Computed values

Compound	Space group	Functional	Result
Mg2O4Pt	Imma, #74	r²SCAN	G 62.9 GPa; elastic modulus 166 GPa; Poisson's ratio 0.32; D_calc 6.60 g/cm³; B 154 GPa; universal anisotropic index 0.58
SrAg2MgF6	P21/c	r²SCAN	electron effective mass along b 0.51 m_e; effective electron mass at 13° to the a direction 0.52 m_e; electron m* at 13° relative to the a–b plane normal 0.54 m_e